Simulation summary

## AgFe2Mo3O12 in P-1
r2SCAN+U results
surface oxygen vacancy formation energy: 3.66 eV